Computed values

- MgHgTe₂ [#122], electrons in the conduction band: HSE06+SOC maximum power factor per unit relaxation time (PF/τ) at 300 K 1.4 ×10¹⁰ W/(m K² s), maximum power factor per unit relaxation time (PF/τ) at 600 K 3.7 ×10¹⁰ W/(m K² s), maximum power factor per unit relaxation time (PF/τ) at 900 K 7.3 ×10¹⁰ W/(m K² s)
- orthorhombic zirconium molybdate, hole carriers: HSE06+SOC maximum power factor per unit relaxation time (PF/τ) at 300 K 12 ×10¹⁰ W/(m K² s), maximum power factor per unit relaxation time (PF/τ) at 600 K 15 ×10¹⁰ W/(m K² s), maximum power factor per unit relaxation time (PF/τ) at 900 K 15 ×10¹⁰ W/(m K² s)
- SiSeS [#46], electrons in the conduction band: HSE06+SOC maximum power factor per unit relaxation time (PF/τ) at 300 K 6.2 ×10¹⁰ W/(m K² s), maximum power factor per unit relaxation time (PF/τ) at 600 K 16 ×10¹⁰ W/(m K² s), maximum power factor per unit relaxation time (PF/τ) at 900 K 29 ×10¹⁰ W/(m K² s)
- Ca2Bi2O2Se3 [C2/m], electrons: HSE06+SOC maximum power factor per unit relaxation time (PF/τ) at 300 K 21 ×10¹⁰ W/(m K² s), maximum power factor per unit relaxation time (PF/τ) at 600 K 50 ×10¹⁰ W/(m K² s), maximum power factor per unit relaxation time (PF/τ) at 900 K 68 ×10¹⁰ W/(m K² s)
- Zn₂P₂Se₆ (zinc phosphorus triselenide) [#148], electrons in the conduction band: HSE06+SOC (PF/τ)_max (300 K, abs(S) ≥ 100 μV/K) 2.4 ×10¹⁰ W/(m K² s), (PF/τ)_max (600 K, abs(S) ≥ 100 μV/K) 30 ×10¹⁰ W/(m K² s)
- Bi₃O₄Cl [#15], hole carriers: HSE06+SOC maximum power factor per unit relaxation time (PF/τ) at 300 K 9.5 ×10¹⁰ W/(m K² s), maximum power factor per unit relaxation time (PF/τ) at 600 K 14 ×10¹⁰ W/(m K² s), maximum power factor per unit relaxation time (PF/τ) at 900 K 16 ×10¹⁰ W/(m K² s)
- Ag₂CdGeTe₄ [#82], electrons in the conduction band: r2SCAN+SOC (remark: The undoped crystal's own electrons and holes change the coefficient by 10 μV/K or more up to 10¹⁸ per cm³ at 600 K and up to 10¹⁹ at 900 K, and the second set's often at heavier doping and lower temperature too. Those values hang on the gap, and on giving electrons and holes the same relaxation time. r2SCAN usually makes a gap too narrow. HSE06 gives these bands a gap of 0.61 eV) maximum power factor per unit relaxation time (PF/τ) at 300 K 4.2 ×10¹⁰ W/(m K² s), maximum power factor per unit relaxation time (PF/τ) at 600 K 12 ×10¹⁰ W/(m K² s), maximum power factor per unit relaxation time (PF/τ) at 900 K 21 ×10¹⁰ W/(m K² s)
- Ba₈ZrTi₇O₂₄ [#107], hole carriers: r2SCAN+SOC maximum power factor per unit relaxation time (PF/τ) at 300 K 13 ×10¹⁰ W/(m K² s), maximum power factor per unit relaxation time (PF/τ) at 600 K 25 ×10¹⁰ W/(m K² s), maximum power factor per unit relaxation time (PF/τ) at 900 K 32 ×10¹⁰ W/(m K² s)
- Se₂S [#4], electrons in the conduction band: r2SCAN+SOC maximum power factor per unit relaxation time (PF/τ) at 300 K 24 ×10¹⁰ W/(m K² s), maximum power factor per unit relaxation time (PF/τ) at 600 K 52 ×10¹⁰ W/(m K² s), maximum power factor per unit relaxation time (PF/τ) at 900 K 74 ×10¹⁰ W/(m K² s)
- BaTiV2O8 [P-3m1], electrons: HSE06+SOC maximum power factor per unit relaxation time (PF/τ) at 300 K 11 ×10¹⁰ W/(m K² s), maximum power factor per unit relaxation time (PF/τ) at 600 K 26 ×10¹⁰ W/(m K² s), maximum power factor per unit relaxation time (PF/τ) at 900 K 36 ×10¹⁰ W/(m K² s)
- Ag2ZnSiS4 [Pc], holes: HSE06+SOC maximum power factor per unit relaxation time (PF/τ) at 300 K 9.2 ×10¹⁰ W/(m K² s), maximum power factor per unit relaxation time (PF/τ) at 600 K 23 ×10¹⁰ W/(m K² s), maximum power factor per unit relaxation time (PF/τ) at 900 K 30 ×10¹⁰ W/(m K² s)
- rhombohedral aluminum fluoride, electrons in the conduction band: HSE06+SOC maximum power factor per unit relaxation time (PF/τ) at 300 K 3.1 ×10¹⁰ W/(m K² s), maximum power factor per unit relaxation time (PF/τ) at 600 K 8.7 ×10¹⁰ W/(m K² s), maximum power factor per unit relaxation time (PF/τ) at 900 K 16 ×10¹⁰ W/(m K² s)